r2SCAN meta-GGA run on CaCr2As2 (P-3m1) (remark: not the ground state) finished: density ρ = 4.513 g/cc, avg. NN distance r_NN = 2.658 Å, unit-cell edge length a = 4.252 Å, lattice parameter c = 6.906 Å, ⟨d⟩ from the Cr site to its 4 NNs = 2.560 Å
r2SCAN meta-GGA run on YGaP2 (P-4m2) finished: density ρ = 3.584 g/cc, avg. NN distance r_NN = 2.492 Å, unit-cell edge length a = 4.079 Å, lattice parameter c = 6.144 Å, ⟨d⟩ from the P site to its 4 NNs = 2.559 Å
r2SCAN meta-GGA run on Sr3AlO (Pm-3m) finished: density ρ = 3.680 g/cc, avg. NN distance r_NN = 2.798 Å, unit-cell edge length a = 5.168 Å, ⟨d⟩ from the Al site to its 12 NNs = 3.654 Å
r2SCAN meta-GGA run on N₂NbTi (Pmm2) finished: density ρ = 6.806 g/cc, avg. NN distance r_NN = 2.176 Å, unit-cell edge length a = 2.781 Å, unit cell dimension b = 2.920 Å, lattice parameter c = 5.070 Å, ⟨d⟩ from the Ti site to its 6 NNs = 2.172 Å
r2SCAN meta-GGA run on hafnium titanate (Pmn2₁) finished: density ρ = 8.547 g/cc, avg. NN distance r_NN = 2.014 Å, unit-cell edge length a = 3.278 Å, unit cell dimension b = 5.357 Å, lattice parameter c = 6.424 Å, ⟨d⟩ from the Ti site to its 9 NNs = 2.268 Å [measured: HfTiO4 (Pbcn): density = 7.21 g/cm³]
r2SCAN meta-GGA run on AsGa₆NP₄ (P3m1) finished: density ρ = 4.562 g/cc, avg. NN distance r_NN = 2.268 Å, unit-cell edge length a = 3.785 Å, lattice parameter c = 18.51 Å, average distance from the Ga site to its first coordination shell = 2.316 Å
r2SCAN meta-GGA run on AlBa₃Ga₂La₃Si₃ (C2) finished: density ρ = 4.894 g/cc, avg. NN distance r_NN = 2.926 Å, unit-cell edge length a = 9.625 Å, unit cell dimension b = 12.30 Å, lattice parameter c = 6.324 Å, lattice angle β of the conventional cell = 102.0 °
r2SCAN meta-GGA run on Fe₂NiPt (R3̄m) finished: density ρ = 11.87 g/cc, avg. NN distance r_NN = 2.540 Å, unit-cell edge length a = 2.652 Å, lattice parameter c = 25.19 Å, ⟨d⟩ from the Pt site to its 12 NNs = 2.674 Å
r2SCAN meta-GGA run on Be2Si2BiSb3 (C2) finished: density ρ = 5.341 g/cc, avg. NN distance r_NN = 2.492 Å, unit-cell edge length a = 13.12 Å, unit cell dimension b = 5.852 Å, lattice parameter c = 5.871 Å, lattice angle β of the conventional cell = 116.5 °
r2SCAN meta-GGA run on Al₄AsN₂P (I4̄2m) finished: density ρ = 3.302 g/cc, avg. NN distance r_NN = 2.077 Å, unit-cell edge length a = 4.967 Å, lattice parameter c = 9.860 Å, ⟨d⟩ from the Al site to its 4 NNs = 2.159 Å
r2SCAN meta-GGA run on ReRh3 (P63/mmc) finished: density ρ = 14.83 g/cc, avg. NN distance r_NN = 2.660 Å, unit-cell edge length a = 5.443 Å, lattice parameter c = 4.319 Å, ⟨d⟩ from the Re site to its 12 NNs = 2.691 Å
r2SCAN meta-GGA run on AlGaNa₂S₄ (I4̄) finished: density ρ = 2.487 g/cc, avg. NN distance r_NN = 2.389 Å, unit-cell edge length a = 6.306 Å, lattice parameter c = 9.100 Å, ⟨d⟩ from the Na site to its 4 NNs = 2.779 Å
r2SCAN meta-GGA run on CoLaSi₂ (Cmcm) finished: density ρ = 5.844 g/cc, avg. NN distance r_NN = 2.526 Å, unit-cell edge length a = 4.192 Å, unit cell dimension b = 16.95 Å, lattice parameter c = 4.062 Å, ⟨d⟩ from the Co site to its 4 NNs = 2.304 Å
r2SCAN meta-GGA run on CrCu₃Se₃Te (R3m) finished: density ρ = 5.500 g/cc, avg. NN distance r_NN = 2.387 Å, unit-cell edge length a = 8.111 Å, lattice parameter c = 9.651 Å, Se–neighbour distance averaged over the 4 closest atoms = 2.385 Å, Te–neighbour distance averaged over the 4 closest atoms = 2.559 Å
r2SCAN meta-GGA run on MoNb₃O₆ (R3) finished: density ρ = 6.919 g/cc, avg. NN distance r_NN = 2.092 Å, unit-cell edge length a = 4.880 Å, lattice parameter c = 16.43 Å, ⟨d⟩ from the Nb site to its 6 NNs = 2.121 Å
r2SCAN meta-GGA run on barium plumbate (C2/m) finished: density ρ = 7.351 g/cc, avg. NN distance r_NN = 2.225 Å, unit-cell edge length a = 11.94 Å, unit cell dimension b = 4.224 Å, lattice parameter c = 7.068 Å, lattice angle β of the conventional cell = 95.84 ° [measured: BaPbO3 (perovskite, Pm-3m): density = 8.3 g/cm³]
r²SCAN+rVV10 run on Sn4S2Se5Te (P3m1) finished: density ρ = 5.602 g/cc, avg. NN distance r_NN = 2.695 Å, unit-cell edge length a = 3.812 Å, lattice parameter c = 25.01 Å, ⟨d⟩ from the Sn site to its 6 NNs = 2.710 Å
r2SCAN meta-GGA run on Ag₂GeSiSr₂ (P4mm) finished: density ρ = 5.498 g/cc, avg. NN distance r_NN = 2.872 Å, unit-cell edge length a = 4.537 Å, lattice parameter c = 7.215 Å, ⟨d⟩ from the Ag site to its 4 NNs = 2.704 Å
r2SCAN meta-GGA run on CuY₂Zn (P4/mmm) finished: density ρ = 5.866 g/cc, avg. NN distance r_NN = 3.026 Å, unit-cell edge length a = 3.494 Å, lattice parameter c = 7.113 Å, ⟨d⟩ from the Cu site to its 8 NNs = 3.008 Å
r2SCAN meta-GGA run on Ni2Ru3 (R-3m) finished: density ρ = 11.17 g/cc, avg. NN distance r_NN = 2.575 Å, unit-cell edge length a = 2.626 Å, lattice parameter c = 31.41 Å, ⟨d⟩ from the Ru site to its 12 NNs = 2.608 Å
r2SCAN meta-GGA run on caesium calcium bromide (P4/mbm) finished: density ρ = 3.703 g/cc, avg. NN distance r_NN = 3.048 Å, unit-cell edge length a = 8.021 Å, lattice parameter c = 5.753 Å, Br–neighbour distance averaged over the 2 closest atoms = 2.867 Å [measured: CsCaBr3 (Pm-3m): density = 3.72 g/cm³ (Eu2+-doped)]
r2SCAN meta-GGA run on Au₅Tl (Cmmm) finished: density ρ = 17.54 g/cc, avg. NN distance r_NN = 2.914 Å, unit-cell edge length a = 4.199 Å, unit cell dimension b = 12.98 Å, lattice parameter c = 4.131 Å, ⟨d⟩ from the Au site to its 12 NNs = 2.979 Å
r2SCAN meta-GGA run on InGa5N5Sb (P3m1) finished: density ρ = 6.065 g/cc, avg. NN distance r_NN = 2.024 Å, unit-cell edge length a = 3.235 Å, lattice parameter c = 19.80 Å, ⟨d⟩ from the N site to its 4 NNs = 1.993 Å
r²SCAN+D3(BJ) run on Ag₂Au₂Br₃Cl₅ (P1) finished: density ρ = 5.556 g/cc, avg. NN distance r_NN = 2.412 Å, unit-cell edge length a = 4.113 Å, unit cell dimension b = 6.661 Å, lattice parameter c = 11.91 Å, average distance between each Cl atom and its closest neighbour = 2.316 Å